{"formula": "MgPb₂Se₃", "sg": "P3̄m1", "case": "(101̄0) facet, 10.8 Å thick layer", "xc": "r2SCAN", "ionization potential (IP) [eV]": 4.61}
{"formula": "K2SnBr4", "sg": "C2/m", "case": "(100) surface, 18.6 Å film", "xc": "r2SCAN", "ionization potential (IP) [eV]": 5.23}
{"formula": "MoSeTe₃W", "sg": "Pmn2₁", "case": "atomically thin sheet, 2-layer stack", "xc": "HSEsol", "remark": "doubtful", "ionization potential (IP) [eV]": 5.43}
{"formula": "As₂CuMn₂O₈", "sg": "P1̄", "case": "(001) facet, 6.2 Å thick layer", "xc": "r2SCAN", "ionization potential (IP) [eV]": 6.37}
{"formula": "AgAuCl4", "case": "sheet", "xc": "HISS", "ionization potential (IP) [eV]": 8.40}
{"formula": "PtSe2Br2", "sg": "C2/m", "case": "sheet, 2 layers", "xc": "rVV10", "ionization potential (IP) [eV]": 6.15}
{"formula": "AsCdSbSn", "sg": "R3m", "case": "(112̄0) facet, 8.9 Å thick layer", "xc": "optB86b-vdW", "ionization potential (IP) [eV]": 4.86}
{"formula": "AgAuK₂S₂", "sg": "C2/m", "case": "(100) facet, 12.1 Å thick layer", "xc": "optB86b-vdW", "ionization potential (IP) [eV]": 4.04}
{"formula": "CdHg₄SeTe₄", "sg": "Imm2", "case": "(010) facet, 9.1 Å thick layer", "xc": "HISS", "ionization potential (IP) [eV]": 5.71}
{"formula": "Bi₃S₆Sb", "sg": "Cmc2₁", "case": "(110) facet, 8.5 Å thick layer", "xc": "HSE06", "ionization potential (IP) [eV]": 5.71}
{"formula": "InSbSn", "sg": "P3m1", "case": "(112̄0) facet, 4.3 Å thick layer", "xc": "HISS+SOC", "ionization potential (IP) [eV]": 4.50}
{"formula": "FrNa₂S₄Sb", "sg": "I4̄2m", "case": "(100) facet, 11.0 Å thick layer", "xc": "PBEsol", "ionization potential (IP) [eV]": 5.83}
{"formula": "Ti2Se3", "sg": "R-3c", "case": "(10-11) surface, 7.8 Å film", "xc": "HSE06", "ionization potential (IP) [eV]": 5.05}
{"formula": "CdMg₂Te₅Zn₂", "sg": "I4̄m2", "case": "(100) facet, 8.9 Å thick layer", "xc": "r2SCAN", "ionization potential (IP) [eV]": 5.65}
{"formula": "Ca2CdI6", "sg": "P-31m", "case": "sheet, 4 layers", "xc": "optB86b-vdW", "remark": "doubtful: the result may owe much to the strain of another method's geometry", "ionization potential (IP) [eV]": 6.65}
{"formula": "F₄Fr₂Mg", "sg": "I4/mmm", "case": "(100) facet, 4.2 Å thick layer", "xc": "PBEsol", "ionization potential (IP) [eV]": 6.24}
{"formula": "CGe₃Si₂", "sg": "P3m1", "case": "(112̄0) facet, 3.7 Å thick layer", "xc": "PBEsol", "ionization potential (IP) [eV]": 4.86}
{"formula": "AuGeLaSr", "sg": "F4̄3m", "case": "(110) facet, 10.6 Å thick layer", "xc": "r2SCAN+SOC", "ionization potential (IP) [eV]": 2.84}
{"formula": "Ba2OHI", "case": "(100) film, about 12 Å thick (on the ordered crystal's own axes)", "xc": "WC", "ionization potential (IP) [eV]": 4.22}
{"formula": "LiLuF4", "sg": "I41/a", "case": "(101) surface, 9.2 Å film", "xc": "r2SCAN+SOC", "ionization potential (IP) [eV]": 7.75}
{"formula": "Ba₂H₆Mg", "sg": "Fm3̄m", "case": "(111) facet, 9.2 Å thick layer", "xc": "r2SCAN", "ionization potential (IP) [eV]": 4.06}
{"formula": "AsRhTi", "sg": "F4̄3m", "case": "(110) facet, 6.2 Å thick layer", "xc": "N12-SX", "ionization potential (IP) [eV]": 4.03}
{"formula": "Bi2Te2Se", "sg": "P21/m", "case": "(100) surface, 12.3 Å film", "xc": "r2SCAN", "ionization potential (IP) [eV]": 5.21}
{"formula": "orthorhombic perovskite InO₃Y", "case": "(100) facet, 11.6 Å thick layer", "xc": "r2SCAN+rVV10", "ionization potential (IP) [eV]": 6.13}
{"formula": "Na3TaS4", "sg": "I-42m", "case": "(100) surface, 12.3 Å film", "xc": "HSE06", "ionization potential (IP) [eV]": 5.98}
{"formula": "CdHg₂S₄Zn", "sg": "P3m1", "case": "(112̄0) facet, 8.1 Å thick layer", "xc": "r2SCAN", "ionization potential (IP) [eV]": 6.09}
{"formula": "As₃Ga₅NP", "sg": "Cm", "case": "(010) facet, 3.8 Å thick layer", "xc": "HSEsol", "ionization potential (IP) [eV]": 6.01}
{"formula": "2H-WTe2", "sg": "P63/mmc", "case": "sheet, 1 layer", "xc": "PBE0@PBE", "ionization potential (IP) [eV]": 5.24}
{"formula": "PdSnS", "sg": "P213", "case": "(001) surface, 12.2 Å film", "xc": "r2SCAN", "ionization potential (IP) [eV]": 5.12}
{"formula": "S₆Se₄Sn₅", "sg": "C2/m", "case": "atomically thin sheet, 1-layer slab", "xc": "HISS", "ionization potential (IP) [eV]": 7.06}
{"formula": "AgInSe₂", "sg": "R3m", "case": "(112̄0) facet, 6.5 Å thick layer", "xc": "PBEsol", "ionization potential (IP) [eV]": 5.31}
{"formula": "CaF₃Rb", "sg": "P4/mbm", "case": "(100) facet, 12.5 Å thick layer", "xc": "HISS", "ionization potential (IP) [eV]": 9.59}